Calculations on CoAl4 (C2/m) (at 10 GPa) with LDA yield a calculated band-gap energy of 0.00 eV.

Calculations on MgPb2TeO6 (Fm-3m, no. 225) (+1.5% biaxial strain in the (001) plane) with mBJ+SOC yield a CBM effective mass of 0.42 mₑ.

Calculations on MnMgCl2Br2 (C2/m, no. 12) with rVV10 yield a ΔH_f of -1.53 eV/atom.

Calculations on Y2GaVO7 (Cm) with GGA-PBE yield a ΔH_f of -2.87 eV/atom.

Calculations on InB5N6 (P-62m) (at 4 GPa) with GFN1-xTB (tight binding) yield a CBM effective mass of 0.36 mₑ.

With r²SCAN, we obtain for TaNbO5 (P2/m) a cell length b of 3.557 angstrom, a volumetric mass density of 4.869 g/cm^3, a mean NN distance of 1.856 angstrom and a conventional unit-cell parameter β of 90.04 deg.

Calculations on rutile SnO2 (P42/mnm) (-1% biaxial strain in the (001) plane) with MACE-MPA-0 (machine-learned potential) yield a strain energy E_s of 2.090 meV per atom and an average in-plane stress (tensile positive) of -2.704 GPa.

Calculations on ScGaN2 (P3m1) (on the lattice of ScAlN2) with GGA-PBE yield a calculated minimum direct band gap of 2.437 eV.

Calculations on SrAl2TiO6 (Imm2, no. 44) with GGA-PBE yield a harmonic mean of the directional hole effective masses of 1.269 mₑ.

With GGA-PBEsol, we obtain for Pd2Ni6GeSi3 (Pm) a ΔH_f of -0.54 eV/atom.

Calculations on a sheet of ZrSnTe4 (+0.8% biaxial strain in its plane) with GGA-PBEsol yield a DOS within ~0.2 eV of E_F of 0.324 states/eV per atom, a strain energy E_s of 0.983 meV per atom and an average in-plane stress (tensile positive) of 0.438 N/m.

With GGA-PBEsol, we obtain for IrPt2NiSi4 (Pm, no. 6) (at 16 GPa) a DOS within ~0.2 eV of E_F of 0.240 states/eV per atom.